DFT results

Task: estimate the optB88-vdW result for WSTe [P-3m1] (P-3m1 order with 15% unlike pairs) (remark: doubtful: it includes the strain energy of another functional's geometry).
Answer: relative energy vs. the P-3m1 ordering with 10% heteroatomic pairs 6.857 meV atom⁻¹